PBEsol predicts that Ni3S (nickel sulfide) in Cmcm, #63 (+3% (001) biaxial strain) (remark: without LO-TO splitting) has a highest-frequency Γ mode without LO–TO splitting of 426 cm⁻¹.
PET-OMAD-S (machine-learned potential) gives intermetallic Ag3IrAu2 in P4/mmm, #123 (remark: without LO-TO splitting) a highest-frequency Γ mode without LO–TO splitting of 177 cm⁻¹.
PBEsol predicts that La8AgAuAl2 in I4/mmm (+4.5% shear strain between [100] and [001]) (remark: without LO-TO splitting) has a highest-frequency Γ mode without LO–TO splitting of 226 cm⁻¹.
PBEsol gives Cu2SiS3 in Cmc21, #36 (+2.25% biaxial strain in (010), no Poisson relaxation) (remark: without LO-TO splitting) a highest-frequency Γ mode without LO–TO splitting of 516 cm⁻¹.
HISS predicts that MnP-type tungsten phosphide in Pnma, #62 (remark: without LO-TO splitting) has a highest-frequency Γ mode without LO–TO splitting of 453 cm⁻¹.
MACE-MPA-0 (machine-learned potential) gives CsIrS2 in R-3m (remark: without LO-TO splitting) a highest-frequency Γ mode without LO–TO splitting of 327 cm⁻¹.
LDA gives Zr2Se (zirconium selenide) in P63/mmc, #194 (remark: without LO-TO splitting) a highest-frequency Γ mode without LO–TO splitting of 254 cm⁻¹.
HSE06 predicts that ordered Ga0.25Al0.25In0.5P0.25As0.75 in Pmm2, #25 (remark: without LO-TO splitting) has a highest-frequency Γ mode without LO–TO splitting of 351 cm⁻¹.
rVV10 predicts that Mg2H2O3 in P-3m1, #164 (uniaxially strained by -2% along [11-20]) (remark: without LO-TO splitting) has a highest-frequency Γ mode without LO–TO splitting of 3742 cm⁻¹.
r²SCAN+rVV10 predicts that ordered GeS0.75Se0.25Te in P3m1, #156 (remark: without LO-TO splitting) has a highest-frequency Γ mode without LO–TO splitting of 344 cm⁻¹.
PET-MAD-S 1.6 (machine-learned potential) gives Cd2Zn5Se7 in R3m (remark: without LO-TO splitting) a highest-frequency Γ mode without LO–TO splitting of 241 cm⁻¹.
SevenNet-0 (machine-learned potential) gives Ba2BiSbO6 in R-3, #148 (in the Sr2BiSbO6 lattice) (remark: without LO-TO splitting) a highest-frequency Γ mode without LO–TO splitting of 701 cm⁻¹.
PET-MAD-S 1.6 (machine-learned potential) predicts that ordered Pb2HgSe2Te0.5S0.5 in Cm, #8 (remark: without LO-TO splitting) has a highest-frequency Γ mode without LO–TO splitting of 205 cm⁻¹.
r²SCAN+D3(BJ) gives CdPbSeTe in P3m1, #156 (remark: without LO-TO splitting) a highest-frequency Γ mode without LO–TO splitting of 178 cm⁻¹.
PBEsol gives NaGaAsH in P3m1, #156 (remark: without LO-TO splitting) a highest-frequency Γ mode without LO–TO splitting of 1515 cm⁻¹.
PBEsol predicts that intermetallic Mo2PtNi in Pmmm, #47 (remark: without LO-TO splitting) has a highest-frequency Γ mode without LO–TO splitting of 262 cm⁻¹.
PBEsol predicts that zinc silicon nitride in R-3m, #166 (remark: without LO-TO splitting) has a highest-frequency Γ mode without LO–TO splitting of 723 cm⁻¹.
PET-OMAD-S (machine-learned potential) predicts that intermetallic Al2RuPd in Fm-3m, #225 (remark: without LO-TO splitting) has a highest-frequency Γ mode without LO–TO splitting of 319 cm⁻¹.
MACE-MPA-0 (machine-learned potential) gives YInS2 (yttrium indium sulfide) in R-3m, #166 (remark: without LO-TO splitting) a highest-frequency Γ mode without LO–TO splitting of 257 cm⁻¹.
r2SCAN gives chalcopyrite silver aluminum sulfide (+2.4% biaxial strain in (001), no Poisson relaxation) (remark: without LO-TO splitting) a highest-frequency Γ mode without LO–TO splitting of 417 cm⁻¹.
PBEsol gives ordered AgZnAl0.5Ga0.5Te3 in P1, #1 (remark: without LO-TO splitting) a highest-frequency Γ mode without LO–TO splitting of 321 cm⁻¹.
PBEsol gives NaRhSe2 (sodium rhodium selenide) in P-3m1, #164 (remark: without LO-TO splitting) a highest-frequency Γ mode without LO–TO splitting of 245 cm⁻¹.
r2SCAN gives NaAuSrSe2 in P2/c (remark: without LO-TO splitting) a highest-frequency Γ mode without LO–TO splitting of 236 cm⁻¹.
r2SCAN predicts that MgHg4Se4Te in I-4m2 (+3.6% biaxial strain in the (001) plane) (remark: without LO-TO splitting) has a highest-frequency Γ mode without LO–TO splitting of 267 cm⁻¹.